Simulation summary

PBE+SOC run on Zr2Ni (I4/mcm), +1.2% biaxial strain in the (001) plane finished: density of states within about 0.4 eV of the Fermi level = 1.073 states/eV per atom
PBEsol run on MnFe2Pt (Pmm2) finished: density of states within about 0.4 eV of the Fermi level = 0.940 states/eV per atom, spin polarisation near the Fermi level = -21.98 %, largest spin moment on one atom = 3.353 μB